Computed values

formula  system  functional  remark  result
α-cristobalite SiO2(101) surface with 2.4 OSi(CH3)3 and 2.4 OH groups per nm²  C atom (in a molecule with no bond to the surface; bonded to 3 H and C) of intact adsorbed EtOH, surface coverage 0.61 nm⁻²  r2SCAN ΔSCF on r2SCAN+rVV10 geometries  its lab check passed, but had no case like this; one of several forms of this termination  C 1s XPS peak position on a binding-energy scale zeroed at the adsorbate-free surface's vacuum level and calibrated with one measured line 289.84 eV
pristine molybdenum (110) substrate  C atom (bonded to H, 2 C and Ru, and to Mo of the surface; one of 2 alike) of intact adsorbed RuCp2, surface coverage 0.89 nm⁻²  PBEsol ΔSCF on r2SCAN+rVV10 geometries  its lab check passed, but had no case like this; partly dissociated, with a bond stretched by over 18%  BE(C 1s) relative to the Fermi edge with single-line experimental calibration 284.46 eV
(2×2)-O/Ru(0001) (0.25 ML, hcp hollow)  C atom (in C6H5S; bonded to H and 2 C, and to O of the surface) of reacted PhSH (split into C6H5S (on O and Ru) and H (on Ru)), surface coverage 0.99 nm⁻²  PBEsol ΔSCF on r2SCAN+rVV10 geometries  its lab check passed, but had no case like this; other products may be lower  BE(C 1s) relative to the Fermi edge with single-line experimental calibration 285.68 eV
clean CoSi2(111) surface with Si–Co–Si trilayer termination  C atom (bonded to 2 H and C, and to Si of the surface; one of 2 alike) of intact adsorbed C2H4, surface coverage 0.91 nm⁻²  RPBE ΔSCF on r2SCAN+rVV10 geometries  its lab check passed, but had no case like this  BE(C 1s) relative to the Fermi edge with single-line experimental calibration 283.56 eV
amorphous Al2O3 with a surface OH density of 7.2 nm⁻²  C atom (in a molecule with no bond to the surface; bonded to H, N and C; one of 2 alike) of intact adsorbed pyrrole, surface coverage 0.90 nm⁻²  PBEsol ΔSCF on r2SCAN+rVV10 geometries  one small patch, and a learned potential made the glass; the surface is metastable, as it has a lower form; a bond of the surface opens  C 1s XPS peak position on a binding-energy scale zeroed at the adsorbate-free surface's vacuum level and calibrated with one measured line 289.76 eV
bare TiN(100) surface  C atom (bonded to H, O and C, and to Ti of the surface) of intact adsorbed benzaldehyde, surface coverage 0.86 nm⁻²  PBEsol ΔSCF on r2SCAN+rVV10 geometries  its lab check passed, but had no case like this  BE(C 1s) relative to the Fermi edge with single-line experimental calibration 285.31 eV
hydroxylated (-111) surface of monoclinic HfO2 with 2.3 terminal and 2.3 bridging OH groups per nm²  C atom (in C12H30HfN3; bonded to 2 H, N and C; one of 5 alike) of the adsorbed product of the step O-H* + Hf(NEt2)4 → O-Hf(NEt2)3* + HNEt2, surface coverage 0.76 nm⁻²  r2SCAN ΔSCF on r2SCAN+rVV10 geometries  its lab check passed, but had no case like this; the product may have lower forms  C 1s XPS peak position on a binding-energy scale zeroed at the adsorbate-free surface's vacuum level and calibrated with one measured line 290.55 eV
gaseous pyrrole  C atom (bonded to H, N and C; one of 2 alike), isolated molecular species  PBEsol ΔSCF on r2SCAN+rVV10 geometries  -  vacuum-referenced C 1s core-level binding energy calibrated against one experimental peak 290.84 eV; carbon 1s core-electron binding energy shift (ΔCEBE) from C bonded to 4 H in gaseous CH4 0.00 eV
bare RuAl(110) surface  C atom (bonded to 3 H and Al; one of 2 alike) of intact adsorbed AlHMe2, surface coverage 1.00 nm⁻²  PBEsol ΔSCF on r2SCAN+rVV10 geometries  its lab check passed, but had no case like this; partly dissociated, with a bond stretched by over 18%; at best metastable, as a reacted form is lower  BE(C 1s) relative to the Fermi edge with single-line experimental calibration 282.67 eV
gaseous trimethoxy(propyl)silane (Si(nPr)(OMe)3)  C atom (bonded to 2 H, C and Si), isolated molecular species  RPBE ΔSCF on r2SCAN+rVV10 geometries  -  vacuum-referenced C 1s core-level binding energy calibrated against one experimental peak 289.75 eV; carbon 1s core-electron binding energy shift (ΔCEBE) from C bonded to 4 H in gaseous CH4 -1.09 eV
pristine rhodium (111) substrate  C atom (in C6H14NSi; bonded to 3 H and C; one of 4 alike) of reacted SiH3(NiPr2) (split into C6H14NSi (on Rh) and 3 × H (on Rh)), surface coverage 1.01 nm⁻²  RPBE ΔSCF on r2SCAN+rVV10 geometries  its lab check passed, but had no case like this; other products may be lower; the hole is probably overscreened in this small cell; a charge-transfer final state, so the main line may lie higher  BE(C 1s) relative to the Fermi edge with single-line experimental calibration 284.67 eV
bare Si(100) p(2×2) surface with tilted dimers  C atom (bonded to 3 H and Si; one of 3 alike) of intact adsorbed SiHMe3, surface coverage 0.85 nm⁻²  r2SCAN ΔSCF on r2SCAN+rVV10 geometries  its lab check passed, but had no case like this  C 1s XPS peak position on a binding-energy scale zeroed at the adsorbate-free surface's vacuum level and calibrated with one measured line 289.54 eV